First-principles data

Q: What does DFT (PBEsol) give for monoclinic N$_3$NbTa$_2$ in Cm, No. 8 (biaxial ε$_∥$ = +2%, (001) plane)?
A: The V/N is 11.0 Å³/atom.

Task: estimate the PET-OMat-S (machine-learned potential) result for W2Co2CuAl3 in Pmmm (+0.75% biaxial strain in the (100) plane) (remark: doubtful: it relaxed to a cell whose proportions differ from the given one's by over 8%).
Answer: V/N 13.5 Å³/atom